Simulation summary

| crystal | symmetry | theory | result |
|---|---|---|---|
| Al₂AsSb | R3m | PET-MAD-S 1.6 (machine-learned potential) | GH 31.95 GPa; aggregate Young's modulus Y (VRH) 80.89 GPa; elastic stiffness coefficient c11 103.1 GPa; elastic stiffness coefficient c12 35.69 GPa; elastic stiffness coefficient c13 30.87 GPa; elastic stiffness coefficient c33 118.2 GPa |
| HgCd₂SeTe₂ | I4̄m2 | MACE-MPA-0 (machine-learned potential) | GH 13.00 GPa; aggregate Young's modulus Y (VRH) 34.70 GPa; elastic stiffness coefficient c11 57.06 GPa; elastic stiffness coefficient c12 18.74 GPa; elastic stiffness coefficient c13 29.81 GPa; elastic stiffness coefficient c33 44.28 GPa |
| SnCd₂F₆ (tin cadmium fluoride) | Cmmm | PET-MAD-S 1.6 (machine-learned potential) | GH 27.79 GPa; aggregate Young's modulus Y (VRH) 76.16 GPa; Γ-point frequency of the computational cell's topmost phonon branch 375.6 cm⁻¹; energy relative to the I4/mmm ordering -0.995 meV atom⁻¹; VRH Poisson's ratio 0.370; polycrystalline longitudinal sound velocity 4.732 km s⁻¹ |
| In₂GaAl₃P₆ (indium gallium aluminum phosphide) | Cm | MACE-MPA-0 (machine-learned potential) | GH 38.95 GPa; aggregate Young's modulus Y (VRH) 101.3 GPa |